Crystal, Symmetry, Functional, Highest infrared-active longitudinal optical mode frequency [cm^-1]
Zn2MnPd2O8, C2/m, r2SCAN and HSE06, 710
Cs2NaC6N9, P6_3/m, r2SCAN meta-GGA, 2314